DFT results

triclinic Cu13Ge2 (P-1), N in an interstitial position | r2SCAN | interstitial nitrogen binding energy -1.77 eV | effective volume of one added nitrogen atom 9.4 Å3 | change in total cell magnetisation on addition of one nitrogen atom 0.00 Bohr magnetons
ScNbNi6 (P63/mmc), interstitial N | r2SCAN | interstitial nitrogen binding energy 0.00 eV | effective volume of one added nitrogen atom 8.5 Å3 | change in total cell magnetisation on addition of one nitrogen atom 0.00 Bohr magnetons
A15 Nb3Te, N in an interstitial position | r2SCAN | interstitial nitrogen binding energy -0.08 eV | effective volume of one added nitrogen atom 14.6 Å3 | change in total cell magnetisation on addition of one nitrogen atom 0.00 Bohr magnetons
cubic MoZn7 (Fm-3m), N in an interstitial position | r2SCAN (remark: sensitive to the k-mesh) | interstitial nitrogen binding energy -1.01 eV
Co6Al19 (C2/m), interstitial N | r2SCAN | interstitial nitrogen binding energy 0.50 eV | effective volume of one added nitrogen atom 4.0 Å3 | change in total cell magnetisation on addition of one nitrogen atom 0.00 Bohr magnetons
orthorhombic Ba4AlSi3 (Pmm2), N in an interstitial position | r2SCAN | interstitial nitrogen binding energy 1.64 eV | effective volume of one added nitrogen atom 4.2 Å3 | change in total cell magnetisation on addition of one nitrogen atom -2.53 Bohr magnetons
orthorhombic NbIrGe (Pnma), N in an interstitial position | r2SCAN | interstitial nitrogen binding energy -0.96 eV | effective volume of one added nitrogen atom 7.1 Å3 | change in total cell magnetisation on addition of one nitrogen atom 0.00 Bohr magnetons
DyNiGa2 (Cmcm), interstitial N | r2SCAN (remark: 4f moments left out) | interstitial nitrogen binding energy 0.78 eV | effective volume of one added nitrogen atom 8.7 Å3 | change in total cell magnetisation on addition of one nitrogen atom 0.00 Bohr magnetons
CaNbB4 (P6/mmm), interstitial N | r2SCAN (remark: with the framework broken) | interstitial nitrogen binding energy -1.33 eV
tetragonal Sr2Pt4Si2As (I-4m2), N in an interstitial position | r2SCAN | interstitial nitrogen binding energy -0.16 eV | effective volume of one added nitrogen atom 28.1 Å3 | change in total cell magnetisation on addition of one nitrogen atom 0.00 Bohr magnetons
Zr2AlC MAX phase (P63/mmc), interstitial N | r2SCAN | interstitial nitrogen binding energy 1.76 eV | effective volume of one added nitrogen atom 0.7 Å3 | change in total cell magnetisation on addition of one nitrogen atom 0.00 Bohr magnetons
rhombohedral Sc8C4N (R-3m), N self-interstitial | r2SCAN | interstitial nitrogen binding energy 3.81 eV | effective volume of one added nitrogen atom -3.8 Å3 | change in total cell magnetisation on addition of one nitrogen atom 0.81 Bohr magnetons
orthorhombic Sc3Sb2Te (Immm), N in an interstitial position | r2SCAN+rVV10 | interstitial nitrogen binding energy 0.29 eV | effective volume of one added nitrogen atom 14.3 Å3 | change in total cell magnetisation on addition of one nitrogen atom 0.00 Bohr magnetons
hexagonal MoRu3 (P-6m2), N in an interstitial position | r2SCAN | interstitial nitrogen binding energy 0.25 eV | effective volume of one added nitrogen atom 6.7 Å3 | change in total cell magnetisation on addition of one nitrogen atom 0.00 Bohr magnetons
AlB2-type ZrB2, N in an interstitial position | r2SCAN (remark: with the framework broken) | interstitial nitrogen binding energy -2.81 eV
Nb2Mo2AlC3 (P63/mmc), interstitial N | r2SCAN | interstitial nitrogen binding energy 1.76 eV | effective volume of one added nitrogen atom 1.7 Å3 | change in total cell magnetisation on addition of one nitrogen atom 0.00 Bohr magnetons
Hf4GaC2 (Cmcm), interstitial N | r2SCAN | interstitial nitrogen binding energy 1.58 eV | effective volume of one added nitrogen atom 9.3 Å3 | change in total cell magnetisation on addition of one nitrogen atom 0.00 Bohr magnetons
tetragonal HfPd6Sn (P4/mmm), N in an interstitial position | r2SCAN | interstitial nitrogen binding energy -1.43 eV | effective volume of one added nitrogen atom 10.2 Å3 | change in total cell magnetisation on addition of one nitrogen atom 0.00 Bohr magnetons
hexagonal AlHf4N3 (P6_3/mmc), N self-interstitial | r2SCAN | interstitial nitrogen binding energy 1.95 eV | effective volume of one added nitrogen atom 2.5 Å3 | change in total cell magnetisation on addition of one nitrogen atom 0.00 Bohr magnetons
Ti5Al2C3 MAX phase, N in an interstitial position | r2SCAN | interstitial nitrogen binding energy 1.49 eV | effective volume of one added nitrogen atom 1.0 Å3 | change in total cell magnetisation on addition of one nitrogen atom 0.00 Bohr magnetons
rhombohedral IrO3 (R-3c), N in an interstitial position | r2SCAN (remark: with the framework broken) | interstitial nitrogen binding energy -0.55 eV
orthorhombic NiGe2 (Cmce), N in an interstitial position | r2SCAN | interstitial nitrogen binding energy -1.57 eV | effective volume of one added nitrogen atom 11.1 Å3 | change in total cell magnetisation on addition of one nitrogen atom 0.00 Bohr magnetons
tetragonal ZrNi2Si2 (I4/mmm), N in an interstitial position | r2SCAN | interstitial nitrogen binding energy -0.72 eV | effective volume of one added nitrogen atom 9.0 Å3 | change in total cell magnetisation on addition of one nitrogen atom 0.00 Bohr magnetons
rhombohedral Hf5N4 (R-3m), N self-interstitial | r2SCAN | interstitial nitrogen binding energy 4.21 eV | effective volume of one added nitrogen atom 0.0 Å3 | change in total cell magnetisation on addition of one nitrogen atom 0.00 Bohr magnetons
monoclinic Ni2GeSi (P2_1/m), N in an interstitial position | r2SCAN (remark: sensitive to the k-mesh) | interstitial nitrogen binding energy -1.69 eV
triclinic CuGe12Si16P3 (P1), N in an interstitial position | r2SCAN (remark: may include the filling of a band, with the framework broken) | interstitial nitrogen binding energy -0.11 eV
rhombohedral MnFe6Co (R-3m), N in an interstitial position | r2SCAN | interstitial nitrogen binding energy 0.46 eV | effective volume of one added nitrogen atom 3.4 Å3 | change in total cell magnetisation on addition of one nitrogen atom -1.65 Bohr magnetons
tetragonal Mg2ZrCu (I4/mmm), N in an interstitial position | r2SCAN | interstitial nitrogen binding energy 2.65 eV | effective volume of one added nitrogen atom -2.7 Å3 | change in total cell magnetisation on addition of one nitrogen atom 0.00 Bohr magnetons
triclinic Ti8GeSi7 (P-1), N in an interstitial position | r2SCAN | interstitial nitrogen binding energy -0.40 eV | effective volume of one added nitrogen atom 6.0 Å3 | change in total cell magnetisation on addition of one nitrogen atom 0.00 Bohr magnetons
monoclinic Fe7Ni3 (C2/m), N in an interstitial position | r2SCAN | interstitial nitrogen binding energy -0.54 eV | effective volume of one added nitrogen atom 7.5 Å3 | change in total cell magnetisation on addition of one nitrogen atom -1.08 Bohr magnetons
Co9Ge4B2 (I-42m), interstitial N | r2SCAN | interstitial nitrogen binding energy -1.61 eV | effective volume of one added nitrogen atom 10.0 Å3 | change in total cell magnetisation on addition of one nitrogen atom 0.80 Bohr magnetons
tetragonal Fe4AlSi3 (P4/mmm), N in an interstitial position | r2SCAN | interstitial nitrogen binding energy -0.94 eV | effective volume of one added nitrogen atom 8.1 Å3 | change in total cell magnetisation on addition of one nitrogen atom 0.00 Bohr magnetons